Simulation summary

HSE06 run on Na6MnO4 (P63mc) finished: calculated least direct gap = 1.92 eV
r²SCAN+rVV10 run on triclinic C10H8O4 (P-1, #2) finished: calculated least direct gap = 2.01 eV
HSE06 run on cubic Fr2OsBr6 (Fm-3m, #225) finished: calculated least direct gap = 1.50 eV
HSE06 run on Na2BaSi4 (Ima2) finished: calculated least direct gap = 1.70 eV, calculated band gap with spin-orbit coupling = 1.56 eV
HSE06 run on rhombohedral Tl2ZrW3O12 (R-3m, #166) finished: calculated least direct gap = 4.00 eV, calculated band gap with spin-orbit coupling = 3.81 eV, calculated least direct gap with spin-orbit coupling = 3.98 eV
HSE06 run on monoclinic Ca2MnHfO6 (P21/c, #14) finished: calculated least direct gap = 3.71 eV, calculated band gap with spin-orbit coupling = 3.68 eV
HSE06 run on monoclinic KSb2 (C2/m, #12) finished: calculated least direct gap = 1.05 eV, calculated band gap with spin-orbit coupling = 0.65 eV, calculated least direct gap with spin-orbit coupling = 1.00 eV
HSE06 run on Gd3MoO7 (P212121) finished: calculated least direct gap = 2.16 eV
r²SCAN+rVV10 run on tetragonal RaAgTeF (P4/nmm, #129) finished: calculated least direct gap = 1.81 eV, calculated band gap with spin-orbit coupling = 1.58 eV
r²SCAN+U run on monoclinic iron(II) molybdate (FeMoO4) (P21/c, #14) finished: calculated least direct gap = 2.20 eV
GW (G0W0@r²SCAN) run on OsSbSe (P21/c) finished: calculated least direct gap = 1.57 eV, quasiparticle weight at valence top = 0.75, quasiparticle weight at conduction bottom = 0.76, calculated band gap with spin-orbit coupling = 1.34 eV, calculated least direct gap with spin-orbit coupling = 1.51 eV
HSE06 run on C24H12B2N4O4 (P-1) finished: calculated least direct gap = 1.47 eV, calculated band gap with spin-orbit coupling = 1.44 eV
HSE06 run on monoclinic cesium ozonide (CsO3) (P21/c, #14) finished: calculated least direct gap = 3.36 eV
HSE06 run on Cs2TaAt6 (I4/mmm) finished: calculated least direct gap = 0.95 eV
HSE06 run on trigonal Co4Ta2O9 (P-3c1, #165) finished: calculated least direct gap = 3.91 eV, calculated band gap with spin-orbit coupling = 3.90 eV
r²SCAN+U run on monoclinic Ba2NpI8 (C2/m, #12) finished: calculated least direct gap = 1.25 eV, calculated band gap with spin-orbit coupling = 1.21 eV